DFT results

Within r2SCAN+rVV10, butanethiol adsorbed on amorphous Si₃N₄ surface with 4.3 F atoms and 4.3 NH groups per nm² (simulation cell cross-section 1.16 nm²) (remark: one patch of a glass that a learned potential made; the slab has a lower form) is found to have a dipole moment change per cell upon adsorption (positive end outward = positive) of 0.18 e Å, a shift in the adsorption energy due to zero-point vibrations of 0.03 eV and a harmonic ΔS of adsorption at 250 °C and 1 bar of -164 J/(mol K).
Within B3LYP-D4/C-PCM with no outer waters, [Fe(NH₃)₄(H₂O)₂]³⁺ dissolved in water (octahedral, S = 5/2) is found to have a Fe–N distance to coordinated ammonia of 2.131 Å and a Fe–OH₂ distance of 2.084 Å.
The reaction H* + H* → H2(g) (recombinative desorption) at neighbouring atoms of two dimers in one row (Si-H and Si-H) on otherwise clean Si(001)-2×1 in which one Sb atom sits in the nearest like top site that has no bond to the site (periodic surface cell, 2.36 nm²) was studied in RPBE//r2SCAN+rVV10 (remark: not checked against measurements; a bare dimer is flat rather than buckled in some state), where its reaction energy to the separated products equals 1.45 eV and its ΔE(ads. products), pre-desorption reaction energy equals 1.95 eV.
the formation of Ti(OH)₃(OOH) and Ti(OH)₃(NH₂) from H₂O₂ and Ti(OH)₃(NHTi(OH)₃) in an aqueous medium (in pure water, 1 M undissociated molecules, continuum solvation only) was studied in ωB97M-V/C-PCM//B3LYP-D4 (remark: checked against only a few measurements), where its Gibbs free energy change for the reaction at 25 °C equals -84.4 kJ mol⁻¹.
Within PBE0-D3(BJ) on r2SCAN+rVV10 geometries, one Xe atom in porous low-k organosilicate glass (SiCOH) with two methyl groups per three Si atoms (simulated as Si₂₇C₁₈O₄₅H₅₄) (remark: not checked against measurements; the glass is a bond-switching model; in some cells the gas only turns or shifts at the saddle, or one of the path's saddles is unconfirmed, so the barrier may be too low, or the top is approximate, as no saddle converged) is found to have a median permeation barrier over 5 cells (highest point on the lowest-barrier path through the glass, relative to the free gas) of -0.13 eV and a median migration energy Em of 5 model cells (deepest site to the peak of the lowest-barrier path across the glass) of 0.21 eV.
gaseous GeFBr⁺ (doublet, cation of: bromofluorogermylene) was studied in ωB97X-D3(BJ), where its Ge partial atomic charge (Hirshfeld) equals 0.86 e, its F partial atomic charge (Hirshfeld) equals -0.11 e, its Br partial atomic charge (Hirshfeld) equals 0.25 e, its Ge Hirshfeld spin population equals 0.55, its F Hirshfeld spin population equals 0.11 and its Br Hirshfeld spin population equals 0.34.
Within LAK ΔSCF on r2SCAN geometries, an O atom (neighbours Ga at 1.82 Å (which has 4 O), Ga at 1.84 Å (4 O), Zn at 1.97 Å (3 O); 2.66 Å from the defect) at an O vacancy (charge 0; the missing O was bonded to 2 Ga and 2 Zn; nearest metals Ga at 1.2 Å, Zn at 1.8 Å, Zn at 1.9 Å, Ga at 2.6 Å and Ga at 2.9 Å) in a-InGaZnO₄ (low density, 5.53 g/cc) (remark: not checked against measurements; a learned potential made the glass) is found to have a ΔEB(O 1s) with respect to the pristine-film O average of 0.78 eV.
Within rev-vdW-DF2, a parallel bilayer of H-MoTe2 in AbA BcB stacking (at -1% biaxial strain, sites lettered from the bottom, anions in capitals) (remark: not checked against measurements) is found to have an electrostatic potential offset between vacuum plateaus (top minus bottom) of -52.6 mV, a rigid-layer shear mode frequency of 15.8 cm-1, a wavenumber of the rigid-layer breathing mode of 24.4 cm-1, an energy difference between the two topmost valence bands at K of 62 meV and a site-averaged interlayer electrostatic potential difference φ_upper − φ_lower of -49.1 mV.
the aqueous cleavage of the In-O bond of In(OH)2(H2O)-OGa(OH)2(H2O) (a cluster model of an oxide of In, Ga, Zn or Sn, such as IGZO or ITO) by HF (3 further explicit waters, etchant at 1 mol/L, a path on which the metal first binds the new group) was studied in ωB97M-V/C-PCM//B3LYP-D4 (remark: this method missed its lab check; the metal has fewer neighbors than in many solids, so may react far more easily than its film; the metal may hold too few waters; ωB97M-V's barriers on metals are below measured ones; forms with a further bridge, which can be much lower, were left out), where its Gibbs free energy barrier at 25 °C (largest rise from the reactants or any preceding minimum) equals 53.2 kJ mol⁻¹ and its log10 of the per-bond transition state theory rate in s⁻¹ at 25 °C in 1 M etchant equals 3.5.
the reaction Ni(CH3CH(CH3)NC(CH2)NCH(CH3)CH3)* → Ni* + CH3CH(CH3)NC(CH2)NCH(CH3)CH3* on Ni/Si-terminated NiSi(111) was studied in rev-vdW-DF2 (remark: this method missed its lab check), where its activation energy from the adsorbed reactant equals 0.71 eV.
Within ωB97M-V//ωB97X-D3(BJ), dissociative ionization of gaseous AlH₂(OH) to AlH₂⁺ + OH + 2e⁻ by electron impact (remark: not checked against measurements) is found to have a thermochemical threshold at 0 K of 12.55 eV.
Within PBEsol + spin-orbit coupling + Landauer transport, the (224̄5)[11̄00] symmetric tilt grain boundary of hcp Hf (remark: the same calculation in r2SCAN missed its lab check; may depend on the cell's size) is found to have an AR of 3.02 fΩ m², a mean probability of electron backscattering at the interface of 62.1 % and a Landauer–Büttiker conductance per unit area of 0.2053 ×10¹⁵ S/m².